Simulation summary

w-aluminium nitride (+1.5% [11-20] uniaxial strain) was studied in PBE+D3, where its total energy per atom referenced to zero strain equals 2.337 meV per atom and its uniaxial stress (tension positive) equals 4.729 GPa.